Calculated properties

r2SCAN+D3(BJ) gives a 2D slab of orthorhombic LaTe2S (Cmcm) (1 layer thick) an electronic DOS in a window of about ±0.2 eV centered on the Fermi energy of 0.158 states/eV per atom.

vdW-DF predicts that the rhombohedral Ti4Ru (11-20) surface (R-3m) (8.8-Å-thick slab) has an electronic DOS in a window of about ±0.2 eV centered on the Fermi energy of 1.317 states/eV per atom.

DFT (PBEsol) gives tetragonal Ta3Mo2 (I4/mmm) an electronic DOS in a window of about ±0.2 eV centered on the Fermi energy of 0.821 states/eV per atom, a G_Hill of 74.19 GPa, a Young's modulus E in the Hill approximation of 201.5 GPa, a single-crystal elastic constant C11 of 382.3 GPa, a single-crystal elastic constant C12 of 161.7 GPa and a single-crystal elastic constant C13 of 168.6 GPa.

hybrid DFT (HSE06) gives a (0001) slab of NbNi3 (around 13 angstroms thick, outermost niobium swapped out for vanadium) an electronic DOS in a window of about ±0.2 eV centered on the Fermi energy of 0.178 states/eV per atom, a spin polarisation of the electronic states near the Fermi level of 4.72 % and a maximum local spin moment of 2.217 Bohr magnetons.